crystal	symmetry	system	method	remark	result
hexagonal SnLaMg	P6_3/mmc	neutral Sn-on-Mg antisite defect (Sn(Mg)), calculated in a cell of 36 atoms	HSE06	-	N(E) within ~0.4 eV of EF 0.262 states/eV per atom
Mg2Cd3Se2Te3	Cm	-	PBEsol	-	Debye temperature from elastic constants 178.2 K
tetragonal Cu4Pt3	I4/mmm	(101) surface plane, 8.2 Å thin film	r²SCAN+SOC	-	N(E) within ~0.2 eV of EF 0.707 states/eV per atom
CsKCdPbO4	P2/m	-	MACE-MPA-0 (machine-learned potential)	-	bulk modulus K 68 GPa
trigonal IrZr6Te2	P31m	-	r²SCAN+rVV10	-	N(E) within ~0.4 eV of EF 0.628 states/eV per atom
Sr3Mn2O7	I4/mmm	Re substituting for Mn, 1 in 8	PBEsol	not the ground state; doubtful: the moment doesn't fit the electron count, so bands are partly filled on this k-mesh	N(E) within ~0.4 eV of EF 0.160 states/eV per atom; spin polarization around the Fermi energy -4.63 %; total spin magnetic moment of the cell 20.93 Bohr magnetons; max. atomic spin moment ms 2.660 Bohr magnetons
monoclinic BiSc2SbTe6	Cm	2D sheet, 1-layer-thick film	HSE06+D3	doubtful	CBM depth below vacuum 4.20 eV
double perovskite InOsCa2O6	-	neutral F at an interstitial site (F(i)), pure-element reservoirs, 40-atom supercell	HSE06	not the ground state; doubtful: it includes the strain energy of another functional's geometry	defect formation energy 0.24 eV
cubic Li3La3Sb4	I-43d	-	MACE-MPA-0 (machine-learned potential)	-	Poisson's ratio (Voigt–Reuss–Hill average) 0.214; longitudinal sound velocity vl (polycrystalline) 3.562 km/s; polycrystalline shear wave velocity 2.149 km/s; Debye temperature from elastic constants 239.6 K
orthorhombic W3TiN4	Imm2	neutral N self-interstitial (N(i)), calculated in a cell of 32 atoms	HSE06	-	N(E) within ~0.4 eV of EF 0.277 states/eV per atom
tetragonal Co2FeCr	P4/mmm	neutral Cr vacancy (V(Cr)), calculated in a cell of 32 atoms	OFR2	doubtful	N(E) within ~0.4 eV of EF 0.888 states/eV per atom; spin polarization around the Fermi energy -75.35 %; total spin magnetic moment of the cell 19.95 Bohr magnetons; max. atomic spin moment ms 3.011 Bohr magnetons
W4Ta3Mo9	Pm-3m	-	PBEsol	doubtful	n(589 nm) 3.331